First-principles data

Task: estimate the ωB97X-D3(BJ) result for gaseous LaCl2(NHtBu)⁻ (doublet, anion of: (tert-butylamido)dichlorolanthanum).
Answer: Hirshfeld charge q(La) 0.23 e, Hirshfeld charge per Cl atom -0.43 e, Hirshfeld charge on the t-butylamido ligand -0.37 e, Hirshfeld spin density on La 0.91, unpaired spin population on each chlorine from Hirshfeld analysis 0.01 and Hirshfeld group spin population of the tBuNH fragment 0.07

Task: estimate the ωB97X-D3(BJ) result for gaseous La(NH2)(OiPr)2⁺ (doublet, cation of: amidodiisopropoxolanthanum).
Answer: Hirshfeld charge q(La) 1.15 e, stockholder (Hirshfeld) charge on the amido ligand 0.25 e, Hirshfeld charge on each isopropoxo ligand -0.20 e, Hirshfeld spin density on La 0.02, sum of Hirshfeld atomic spin populations over the amido ligand 0.95 and Hirshfeld spin population on each isopropoxo ligand 0.02